Simulation summary

At the optB88-vdW//rev-vdW-DF2 level, the reaction 179/14 Ni2Si(s) + Ni(dmap)2(g) → 6/7 Ni31Si12(s) + 1/2 Si3N4(s) + SiO2(s) + 4 C(s) + 6 CH4(g) (dmap: 1-dimethylamino-2-propoxide) (remark: this method missed its lab check, putting depositions too far uphill) shows an electronic energy of reaction of -10.15 eV, a free energy change of the reaction at 200 °C, 1 bar of each gas of -13.87 eV, a free energy change of the reaction at 300 °C, 1 bar of each gas of -14.53 eV and a free energy change of the reaction at 400 °C, 1 bar of each gas of -15.18 eV.

At the ωB97M-V/SMD//B3LYP-D4 level, hydrolysis of the In–P bond in the InP cluster model In(OH)2(H2O)-PH2 by H2O in aqueous solution (hydrolysis in pure water, 3 additional explicit water molecules) (remark: this method missed its lab check; includes the metal's uptake of water; the metal may hold too few waters) shows a G(reactant complex) − G(separated reactants) at 25 °C of -0.2 kJ/mol, a free energy of activation for step 1 (hydrogen transfer) relative to the separate reactants at 25 °C of 88.5 kJ/mol, a G(intermediate) − G(separated reactants) at 25 °C (bond intact, no new metal-bound group other than water) of 31.9 kJ/mol and a relative free energy of the product complex (PC) at 25 °C, with the sum of the isolated reactants set to zero of 31.6 kJ/mol.

According to hybrid DFT (HSE06), a substitutional nitrogen impurity (N_O) in amorphous In-Ga-Zn-O of composition In:Ga:Zn = 1:1:2 (O site, d(O–Zn) = 1.93, 2.01, 2.11 Å and d(O–In) = 2.08 Å in the defect-free cell) (remark: a learned potential made the glass; not checked against measurements, and a related check on crystals missed; one site in one model) has an O vacancy filling energy relative to ½N2 (q = 0 empty, q = -1 filled, E_F at the CBM, negative if exothermic) of 1.42 eV and an O vacancy filling energy relative to ½N2 (q = +2 empty, q = -1 filled, E_F at the CBM, negative if exothermic) of 0.58 eV.

According to PBE0-D3(BJ)/SMD//B3LYP-D4, HF2⁻-induced In–O cleavage of the anionic indium silicate cluster model [In(OH)3-OSi(OH)3]⁻ in water (3 additional explicit water molecules, 1 M etchant, pathway in which the metal first binds the incoming group) (remark: this method missed its lab check; continuum solvation is poor at so high a charge; includes the metal's uptake of water; the metal may hold too few waters; forms with a further bridge, which can be much lower, were left out) has a G(reactant complex) − G(separated reactants) at 25 °C of -5.9 kJ/mol, a ΔG‡(TS1) vs. separated reactants (In–F formation, 25 °C) of 9.2 kJ/mol, a relative Gibbs energy of intermediate 1 (bond intact, new group other than H2O on the metal center, 25 °C, separated reactants = 0) of -13.1 kJ/mol, a ΔG‡(TS2) with respect to the separated reactants for In–F bond formation at 25 °C of -4.1 kJ/mol, a G(INT2) − G(separated reactants) at 25 °C (bond intact, new non-aqua ligand on the metal) of -14.1 kJ/mol and a ΔG‡ of TS3 (step with 2 H transfers) with respect to the separated reactants at 25 °C of 0.7 kJ/mol.

According to r2SCAN ΔSCF on r2SCAN+rVV10 geometries, a surface Si atom (bonded to 4 Ni and Si, and to Cl of the adsorbate; 0.1 Å below the adsorbate-free surface's top heavy atom) beside intact adsorbed SiMeCl3 on pristine (010) facet of Pnma NiSi (smallest lattice constant b) (adsorbate coverage of 0.89 per nm²) (remark: its lab check passed, but had no case like this; the thin slab distorts; the surface is metastable, as it has a lower form; at best metastable, as a reacted form is lower) has a Si 2p3/2 core-level binding energy (CLBE, Fermi-level reference, aligned to one measured peak) of 99.93 eV, a ΔBE(Si 2p3/2) vs. the substrate peak of 0.36 eV, an initial-state contribution to the substrate-referenced silicon 2p3/2 binding-energy shift of 0.34 eV and a core-hole screening contribution to the Si 2p3/2 BE shift relative to the substrate signal of 0.02 eV.

According to PBE0-D3(BJ), gaseous [In(vinyl)3]2 has a shortest In-C distance, centre to ligand of 2.143 Å, a max. In-C bond length (central atom to ligand) of 2.691 Å, a q(In) of the central atom, IAO of 0.85 e, a Bader charge of the central In atom of 1.30 e and a d(M···M), M = central atom of 3.504 Å.

According to RPBE//rev-vdW-DF2, the ScSi(010) surface reaction cyclo[CH(SiCl3)CHCHCHCH](ad) → cyclo[CH(SiCl2)CHCHCHCH](ad) + Cl(ad) (Sc/Si-terminated, axis convention c < a < b) has an activation energy (E_a) relative to the adsorbed reactant state of 0.25 eV and an apparent activation energy relative to the gas-phase reactant of -0.02 eV.

According to DFT (PBEsol), Au-substituted Ir(111) with 25% Au in the first atomic layer (remark: the added element's arrangement is assumed) has a WF of 5.54 eV.

According to DD-RSH-CAM, the Fe_Al defect in monoclinic YAl3N4 (#8) (alloy with ordered site occupancy, 2a crystallographic site with 4 adjacent nitrogen atoms, 1.96 Å away on average) (remark: this method missed its lab check on levels) has a 300 K emission peak width (FWHM) for capture of a VBM hole by the -1 charge state of 0.62 eV.

According to optB88-vdW//rev-vdW-DF2, the reaction Ti(N(CH3)2)2(NH)Cl2* → Ti(N(CH3)2)2(HCl)NCl* on N/Ti-terminated TiN(100) (remark: the same calculation in rev-vdW-DF2 missed its lab check) has an activation energy (E_a) relative to the adsorbed reactant state of 1.86 eV.

At the transition-state theory on r2SCAN+rVV10 level, MoO2Br2 adsorbed on a full inhibitor layer of acetic acid (bound by AcOH + OH* → C2H3O2* + H2O; 3.4 per nm²), less one molecule per cell, on amorphous SiO2 film surface with an areal OH density of 4.1/nm² (supercell area of 1.45 nm²) (remark: not checked against measurements; one patch of a glass that a learned potential made; the slab has a lower form; with estimated vibrations) shows an activation energy of non-dissociative desorption at 400 °C (Arrhenius) of 0.84 eV, a log10(A_des / s⁻¹) for molecular desorption at 400 °C of 17.7, a log10 of the rate coefficient for molecular desorption in s⁻¹ at 250 °C of 9.6, a log10 of the rate coefficient for molecular desorption in s⁻¹ at 400 °C of 11.5 and a log10 of the rate coefficient for molecular desorption in s⁻¹ at 550 °C of 12.6.

According to PBEsol ΔSCF on r2SCAN+rVV10 geometries, a Br atom (bonded to Ru of the surface) of reacted Br2 (split into 2 × Br (on Ru)) on H_fcc/Ru(0001) at θ_H = 1 (adsorbate coverage of 0.99 per nm²) (remark: other products may be lower) has a Br 3d5/2 core-level binding energy (CLBE, Fermi-level reference, aligned to one measured peak) of 67.23 eV.

At the hybrid DFT (HSE06) level, the Mn_i defect in cubic indium oxide (most stable configuration on the diffusion path) (remark: depends on the cell's size; a rival form or path lies close; the supercell may bias an open shell's anisotropy; not checked against measurements) shows a P_min (q = +3, E_F at VBM), lowest principal value of the elastic dipole tensor P_ij (P > 0 for expansion) of 7.7 eV, an intermediate principal value of the elastic dipole tensor (positive = expansive) for charge state +3, Fermi level at the VBM of 13.8 eV and a maximum eigenvalue of the elastic dipole tensor P_ij for q = +3 and E_F = E_VBM (positive = expansive) of 19.2 eV.

According to r2SCAN with HSE06 band edges, a substitutional manganese dopant in cubic diamond (C) (remark: this method missed its lab check on levels) has a ZPL (h⁺ capture at q = -1) of 3.13 eV, a Franck-Condon shift d_FC for capture of a hole by a center of charge -1 of 0.02 eV and a 300 K emission peak width (FWHM) for capture of a VBM hole by the -1 charge state of 0.08 eV.

At the r2SCAN+rVV10 level, the reaction Mo(cht)(CO)3 → Mo(cht)(CO)2* + CO* (Mo(cht)(CO)3 = tricarbonyl(cycloheptatriene)molybdenum) on bare C54 TiSi2(001) surface (supercell area of 1.57 nm²) (remark: this method missed its lab check on barriers; a structure isn't fully relaxed; other bonds change too; the slab has a lower form) shows an apparent activation energy relative to the separated reactants of -2.86 eV.

According to DD-r2SCAN, Sc on Ga's site next to a vacancy of Ga in wurtzite GaN (P63mc) (net spin 2 μB at charge -1 and 1 μB at charge -2) has a (-2/-1) CTL above the VBM of 2.10 eV and a (-2/-1) CTL below the CBM of 1.59 eV.